Computed values

[optB88-vdW] NbSe2 [R-3m]: density of states within about 0.2 eV of the Fermi level = 0.674 states/eV per atom, mean Fermi velocity = 3.978 10⁵ m/s